[PET-OMat-S (machine-learned potential)] Ti3PdAg2 (P4/mmm): elastic modulus C44 = 65.94 GPa, ν (Hill average) = 0.342, longitudinal sound velocity vl (polycrystalline) = 4.620 km/s, vt (polycrystal) = 2.263 km/s, Debye temperature from elastic constants = 296.1 K